First-principles data

compound & space group & measured & functional & remark & energy of formation [eV per atom] \\
\hline
MgSeO3 & Pnma & MgSeO3 (phase not stated): formation enthalpy -899.75 kJ/mol (298 K) & SCAN & doubtful: it includes the strain energy of another functional's geometry & -1.9 \\